We ran AM05 on a (11-20)-oriented CuCo3 surface (space group #166) (7.4 Å film) and found that its magnetic moment per atom is 1.25 μB per atom. We ran DFT (r2SCAN) on the (110) surface of Cs2NaTiF6 (space group Fm-3m) (12.3 Å film) and found that its magnetic moment per atom is 0.10 μB per atom. When a (001)-oriented Al3Co2 surface (space group #139) (14.1 Å film) is calculated with hybrid DFT (HSE06), the magnetic moment per atom is 0.29 μB per atom. When NiCu5 (space group P-3m1) is calculated with DFT-LDA, the magnetic moment per atom is 0.02 μB per atom. We ran DFT (r2SCAN) on Ba3SrNi2O8 (space group Amm2) and found that its magnetic moment per atom is 0.09 μB per atom. We ran r2SCAN+rVV10 on the (110) surface of VCr2Mn (space group F-43m) (8.0 Å film) (remark: doubtful: the run may have ended in a false, metastable or unconverged electronic or spin state) and found that its magnetic moment per atom is 1.09 μB per atom. We ran DFT (r2SCAN) on a (010)-oriented AlAg2Mn2S6 surface (space group #12) (15.2 Å film) and found that its magnetic moment per atom is 0.64 μB per atom. We ran r2SCAN+rVV10 on a (100)-oriented Co3B surface (space group #62) (10.2 Å film) and found that its magnetic moment per atom is 1.13 μB per atom. When a slab cut parallel to the (0001) plane of NiLi2O2 (about 10 Å thick, with Ag for the outermost Li) is calculated with DFT-LDA, the magnetic moment per atom is 0.27 μB per atom. When KCo2Se2 (space group I4/mmm) is calculated with DFT-LDA, the magnetic moment per atom is 0.31 μB per atom. We ran hybrid DFT (HSE06) on a (100)-oriented NiVLaP2 surface (space group #119) (7.6 Å film) and found that its magnetic moment per atom is 0.40 μB per atom. We ran DFT (r2SCAN) on IrCo5Cr2 (space group #139) (remark: doubtful: the cells may be in different spin or electronic states, so their differences needn't come from the stated change) and found that its magnetic moment per atom is 1.49 μB per atom. We ran DFT-LDA on a (001)-oriented SnGaMn surface (space group #139) (6.1 Å film) and found that its magnetic moment per atom is 0.62 μB per atom. When a (110)-oriented XA-type GaCoMn2 surface (4.0 Å film) is calculated with DFT (PBEsol), the magnetic moment per atom is 2.09 μB per atom. We ran DFT (r2SCAN) on B2 CoTi (space group #221) and found that its magnetic moment per atom is 0.44 μB per atom. When the (010) surface of Sc2CoAs (space group Amm2) (10.7 Å film) is calculated with DFT (PBEsol), the magnetic moment per atom is 0.10 μB per atom.